When ordered CdS0.4Se0.6 (C2/m) is calculated with GGA-PBEsol, the mean distance from the Cd site to its 6 nearest neighbours is 2.775 Å.
We ran GGA-PBE on ordered Mg0.875Cd0.125O (P2/m) and found that its mean distance from the Cd site to its 6 nearest neighbours is 2.294 Å.